Calculations on an O atom (in O2; bonded to O, and to Si of the surface) of reacted O2 (turned into CH3O2 (with CH3 from the slab, on Si)) on a-SiO2 with CH3 bonded to surface Si at 4.1 groups/nm² (adsorbate coverage of 0.69 per nm²) with r2SCAN ΔSCF on r2SCAN+rVV10 geometries (remark: not checked against measurements; one small patch, and a learned potential made the glass; other products may be lower) yield an O 1s core-level shift with respect to O bound to 2 H atoms in gaseous H2O of -1.61 eV, an O 1s initial-state shift vs. O bound to 2 H in H2O(g) of 1.18 eV and a final-state contribution to the O 1s core-level shift relative to O bonded to 2 H in gas-phase H2O of -2.79 eV.